Task: estimate the DFT-LDA result for MnB4 [Pnnm].
Answer: net magnetization 0.07 μB per atom

Q: What does GGA-PBEsol give for Fe13Co3 [P4/mmm]?
A: The net magnetization is 2.24 μB per atom.

Q: What does GGA-PBEsol give for CrMnIrSi [F-43m] (remark: doubtful)?
A: The net magnetization is 0.50 μB per atom.

Q: What does PBEsol+SOC give for the (110) surface of Sc2CoGa [Fm-3m] (6.8 Å film) (remark: not the ground state)?
A: The net magnetization is 0.09 μB per atom.

Task: estimate the OFR2 result for Co2PtNi3 [R-3m].
Answer: net magnetization 0.99 μB per atom

Task: estimate the GGA-PBEsol result for the SrFeO2Cl(100) surface [C2/m, no. 12] (slab thickness = 9.5 Å) (remark: not the ground state).
Answer: net magnetization 0.70 μB per atom

Task: estimate the GGA-PBEsol result for the CaPdMnGe2(100) surface [I-4m2, no. 119] (slab thickness = 4.1 Å).
Answer: net magnetization 0.68 μB per atom

Task: estimate the GGA-PBEsol result for the Zr4CrZn3(110) surface [P4/mmm, no. 123] (slab thickness = 4.6 Å).
Answer: net magnetization 0.05 μB per atom

Q: What does r²SCAN+D3(BJ) give for an ultrathin sheet of CuAsF5 [C2/c, no. 15] (2-layer slab) (remark: not the ground state)?
A: The net magnetization is 0.14 μB per atom.

Task: estimate the HSE result for SrMoF6 [I4/m, no. 87].
Answer: net magnetization 0.25 μB per atom

Task: estimate the GGA-PBEsol result for the dhcp iron monohydride(11-20) surface (slab thickness = 3.9 Å).
Answer: net magnetization 1.13 μB per atom

Task: estimate the MS1 result for Fe3Si4 [C2/m, no. 12].
Answer: net magnetization 0.69 μB per atom